- a single Cu adatom at a close-packed step, with Ag in every second site of its edge, of Cu(100): r2SCAN+rVV10 (remark: this method missed its lab check on metal adatoms; the adatom is metastable, as it's lower once it enters or rearranges the surface; the added element's arrangement is assumed) adsorption energy at the step's foot, from the free atom (negative if bound) -3.920 eV
- one Mo adatom at the triangular-microfaceted B step of the Ru(0001) surface: RPBE (remark: the same calculation in r2SCAN+rVV10 missed its lab check on metal adatoms) adsorption energy at the step's foot, from the free atom (negative if bound) -5.111 eV
- single Rh adatom at a B-type step on Rh(111) with Ti in every other edge site: PBEsol (remark: the same calculation in r2SCAN+rVV10 missed its lab check on metal adatoms; the adatom is metastable, as it's lower once it enters or rearranges the surface; the added element's arrangement is assumed) adsorption energy at the step's foot, from the free atom (negative if bound) -6.131 eV
- Mo self-adatom at a close-packed step on Mo(110), Ge impurities filling alternate edge positions: PBEsol (remark: the same calculation in r2SCAN+rVV10 missed its lab check on metal adatoms; the adatom is metastable, as it's lower once it enters or rearranges the surface; the added element's arrangement is assumed) adsorption energy at the step's foot, from the free atom (negative if bound) -6.307 eV
- single Ir adatom at a B-type step on Ir(111) with Ru in every other edge site: PBEsol (remark: the same calculation in r2SCAN+rVV10 missed its lab check on metal adatoms; the added element's arrangement is assumed) adsorption energy at the step's foot, from the free atom (negative if bound) -7.445 eV